| Crystal | Symmetry | System | Method | Remark | D(E) averaged from about 0.2 eV below to about 0.2 eV above EF [states/eV per atom] |
|---|---|---|---|---|---|
| tetragonal RhIrCu6 | P4/mmm, #123 | - | r²SCAN | doubtful | 0.744 |
| orthorhombic Sc3TaN4 | Cmmm, #65 | - | OFR2 | - | 0.224 |
| Zr2InC MAX phase | P63/mmc | - | AM05 | - | 0.285 |
| CeFeGe3 | I4mm | at 7.5 GPa | HSE06 | - | 0.342 |
| hexagonal Ti3IrCuIn3 | P-6, #174 | - | r2SCAN+SOC | - | 0.722 |
| rhombohedral SrCu4Sb2 | R-3m, #166 | - | TM | doubtful: the cell isn't fully relaxed | 0.301 |
| ScRhCuAu | Pmmm | - | rev-vdW-DF2 | - | 0.139 |
| monoclinic TiNbTaN3 | Cm, #8 | - | BLYP | - | 0.527 |